Relaxed structures from a DFT study of the etch step *Hf + *OH + HF(g) + H2O(g) → *Hf-F + H2O(g) + H2O(g) (HF turning OH into H2O, with H2O as the proton's relay) on hydroxylated monoclinic HfO2(001), with 7.6 bridging OH per nm²

They can include metastable forms and reference structures, such as a clean host or a free molecule. Learned potentials proposed many of the starting structures, and made any amorphous part.

A slab (FH15Hf32O71), relaxed in r2SCAN+rVV10 with the first 36 atoms held:
119
Lattice="10.179 0 0 0 10.3684 0 0 0 27.5" pbc="T T F"
H 3.292 1.962 6
H 8.381 1.962 6.001
H 3.289 7.146 6
H 8.379 7.145 6
O 3.831 1.323 6.473
O 8.92 1.323 6.473
O 3.829 6.508 6.472
O 8.919 6.507 6.472
H 0.565 0.193 6.641
H 5.654 0.192 6.641
H 0.564 5.377 6.64
H 5.653 5.374 6.643
O 4.339 3.886 6.775
O 9.429 3.885 6.775
O 4.34 9.069 6.774
O 9.429 9.069 6.774
O 1.188 0.791 7.1
O 6.277 0.791 7.099
O 1.187 5.975 7.099
O 6.276 5.973 7.1
Hf 2.993 4.966 7.691
Hf 8.083 4.966 7.691
Hf 2.994 10.15 7.691
Hf 8.083 10.15 7.691
Hf 5.069 2.405 7.925
Hf 10.159 2.406 7.924
Hf 5.069 7.59 7.924
Hf 10.158 7.59 7.924
O 1.733 3.438 8.218
O 6.823 3.437 8.218
O 1.733 8.621 8.218
O 6.823 8.621 8.218
O 3.591 1.225 9.029
O 8.681 1.225 9.029
O 3.591 6.409 9.028
O 8.681 6.409 9.028
O 4.034 3.887 9.313
O 9.123 3.887 9.313
O 4.033 9.071 9.313
O 9.123 9.072 9.312
O 0.816 1.642 9.834
O 5.905 1.641 9.833
O 0.816 6.826 9.831
O 5.905 6.825 9.833
Hf 2.463 2.771 10.203
Hf 7.551 2.771 10.203
Hf 2.461 7.956 10.202
Hf 7.552 7.955 10.202
Hf 4.699 0.218 10.656
Hf 9.789 0.218 10.656
Hf 4.7 5.402 10.655
Hf 9.79 5.402 10.654
O 1.298 4.256 10.947
O 1.296 9.442 10.949
O 6.386 9.441 10.948
O 6.385 4.255 10.951
O 3.13 1.327 11.599
O 8.219 1.328 11.597
O 3.13 6.512 11.596
O 8.219 6.51 11.596
O 3.624 3.838 11.88
O 8.711 3.842 11.879
O 3.621 9.025 11.879
O 8.711 9.023 11.877
O 0.363 0.908 12.534
O 5.455 0.907 12.531
O 0.366 6.091 12.527
O 5.451 6.089 12.534
Hf 2.056 4.948 12.82
Hf 7.143 4.948 12.824
Hf 2.055 10.133 12.823
Hf 7.145 10.13 12.818
Hf 4.289 2.398 13.277
Hf 9.38 2.407 13.271
Hf 4.283 7.584 13.272
Hf 9.378 7.58 13.272
O 0.86 3.513 13.628
O 5.951 3.506 13.634
O 0.857 8.695 13.627
O 5.947 8.695 13.627
O 2.714 1.281 14.174
O 7.807 1.281 14.17
O 2.71 6.464 14.169
O 7.797 6.47 14.168
O 3.173 3.945 14.443
O 8.262 3.953 14.447
O 3.169 9.13 14.445
O 8.265 9.126 14.443
O 5.01 1.744 15.274
O 10.087 1.763 15.264
O 4.999 6.944 15.26
O 10.09 6.93 15.258
Hf 1.679 2.766 15.547
Hf 6.77 2.759 15.549
Hf 1.668 7.945 15.547
Hf 6.757 7.94 15.541
Hf 3.744 0.211 15.8
Hf 8.845 0.222 15.772
Hf 3.744 5.402 15.792
Hf 8.823 5.412 15.804
O 0.47 4.393 16.345
O 5.567 4.395 16.333
O 0.473 9.588 16.324
O 5.571 9.573 16.365
O 2.402 1.303 16.719
O 7.496 1.273 16.721
O 2.401 6.484 16.717
O 7.443 6.473 16.702
H 1.087 4.988 16.815
H 6.186 5.01 16.78
H 1.086 10.171 16.813
H 6.201 10.211 16.762
F 8.015 9.028 16.918
O 8 3.844 17
O 2.912 3.858 16.999
O 2.905 9.038 17
H 3.438 3.216 17.482
H 8.538 3.216 17.487
H 3.415 8.399 17.502

A slab (FH15Hf32O71), relaxed in r2SCAN+rVV10 with the first 36 atoms held:
119
Lattice="10.179 0 0 0 10.3684 0 0 0 27.5" pbc="T T F"
H 3.292 1.962 6
H 8.381 1.962 6.001
H 3.289 7.146 6
H 8.379 7.145 6
O 3.831 1.323 6.473
O 8.92 1.323 6.473
O 3.829 6.508 6.472
O 8.919 6.507 6.472
H 0.565 0.193 6.641
H 5.654 0.192 6.641
H 0.564 5.377 6.64
H 5.653 5.374 6.643
O 4.339 3.886 6.775
O 9.429 3.885 6.775
O 4.34 9.069 6.774
O 9.429 9.069 6.774
O 1.188 0.791 7.1
O 6.277 0.791 7.099
O 1.187 5.975 7.099
O 6.276 5.973 7.1
Hf 2.993 4.966 7.691
Hf 8.083 4.966 7.691
Hf 2.994 10.15 7.691
Hf 8.083 10.15 7.691
Hf 5.069 2.405 7.925
Hf 10.159 2.406 7.924
Hf 5.069 7.59 7.924
Hf 10.158 7.59 7.924
O 1.733 3.438 8.218
O 6.823 3.437 8.218
O 1.733 8.621 8.218
O 6.823 8.621 8.218
O 3.591 1.225 9.029
O 8.681 1.225 9.029
O 3.591 6.409 9.028
O 8.681 6.409 9.028
O 4.033 3.887 9.314
O 9.123 3.887 9.313
O 4.034 9.071 9.312
O 9.123 9.071 9.312
O 0.816 1.642 9.832
O 5.907 1.64 9.83
O 0.817 6.824 9.83
O 5.905 6.824 9.832
Hf 2.463 2.771 10.204
Hf 7.551 2.771 10.203
Hf 2.462 7.955 10.202
Hf 7.552 7.955 10.202
Hf 4.7 0.219 10.654
Hf 9.789 0.219 10.654
Hf 4.699 5.402 10.656
Hf 9.789 5.403 10.655
O 1.298 9.443 10.944
O 6.385 9.439 10.949
O 1.295 4.254 10.952
O 6.386 4.256 10.95
O 3.13 1.326 11.6
O 8.22 1.328 11.598
O 3.13 6.511 11.598
O 8.219 6.511 11.598
O 3.62 3.838 11.884
O 8.713 3.84 11.881
O 3.624 9.025 11.876
O 8.71 9.024 11.877
O 0.366 0.912 12.528
O 5.459 0.913 12.524
O 0.366 6.095 12.525
O 5.454 6.094 12.53
Hf 2.053 4.946 12.821
Hf 7.144 4.948 12.822
Hf 2.056 10.134 12.818
Hf 7.146 10.134 12.818
Hf 4.286 2.392 13.28
Hf 9.385 2.404 13.274
Hf 4.293 7.589 13.271
Hf 9.372 7.581 13.273
O 0.854 3.521 13.637
O 5.942 3.516 13.631
O 0.852 8.699 13.618
O 5.944 8.705 13.631
O 2.703 1.278 14.179
O 7.811 1.28 14.175
O 2.709 6.471 14.171
O 7.794 6.466 14.173
O 8.26 3.944 14.444
O 3.167 9.129 14.437
O 8.253 9.135 14.443
O 3.173 3.947 14.453
O 10.101 6.915 15.249
O 5.014 1.737 15.25
O 10.11 1.734 15.274
O 5.006 6.942 15.265
Hf 6.757 2.767 15.541
Hf 1.693 7.926 15.513
Hf 6.763 7.958 15.55
Hf 1.685 2.772 15.567
Hf 3.723 0.223 15.81
Hf 8.826 0.238 15.786
Hf 3.749 5.404 15.797
Hf 8.83 5.403 15.794
F 0.403 9.493 16.203
O 5.567 4.395 16.342
O 0.463 4.389 16.361
O 5.544 9.569 16.367
O 7.483 1.304 16.716
O 2.489 1.388 16.741
O 2.401 6.491 16.713
O 7.502 6.505 16.724
H 1.083 4.979 16.833
H 6.182 4.975 16.832
H 6.163 10.163 16.835
O 2.91 3.905 17.027
O 7.99 3.86 17.002
O 2.826 9.054 16.981
O 8.017 9.062 17.006
H 3.422 3.225 17.473
H 8.518 3.223 17.488
H 3.325 8.425 17.507
H 8.513 8.394 17.484
